Simulation summary

ilmenite-type NbLiO$_{3}$ [R-3], (0001) facet, 9.5 Å film / MACE-MPA-0 (machine-learned potential) / surface energy 0.36 J/m²
tetragonal Ti$_{2}$BaPbO$_{6}$ [P4/mmm] / HSE03 / computed E$_{g}$ 2.90 eV
Sb4S3Te3 [Cm], neutral S-on-Te antisite (site 2 of 3), 30-atom cell, from the pure elements / PET-OMAD-S+D3(BJ) (machine-learned potential) / energy of formation -0.30 eV
PbSiGe2 [P3m1], neutral Ge vacancy (next to 4 Ge), 32-atom cell, from the pure elements / PET-MAD-S 1.6 (machine-learned potential) / energy of formation 2.39 eV